DFT results

shorted metal-ferroelectric-metal structure of Pca2_1 Hf0.5Zr0.5O2(001) with Ti-terminated TiN(111) as top and bottom electrodes, 8 cation planes thick, ordered alloy, rock-salt TiN strained to the film, abrupt single-domain model, polarization relative to cubic fluorite, Ta in place of the metal of the electrode's first plane at the top interface, polarized away from the top interface
functional: TASK on r2SCAN+rVV10 geometries
remark: not checked against measurements; the film became distorted at an interface; the reference film became distorted at an interface
shift of the top interface's electron barrier from the unmodified interface's: 0.07 eV